{"formula": "Ag₇Au₄Sb", "sg": "C2/m", "xc": "PBEsol", "volume [Å³/atom]": 17.4}
{"formula": "Hg₃BeS₄", "sg": "I-42m", "xc": "HSE06", "volume [Å³/atom]": 22.3}
{"formula": "AlLaCaS₄", "sg": "P2₁/m", "xc": "HSE06", "volume [Å³/atom]": 23.5}
{"formula": "Cd3Hg2SeS4", "sg": "Imm2", "xc": "Stillinger-Weber (force field)", "volume [Å³/atom]": 25.5}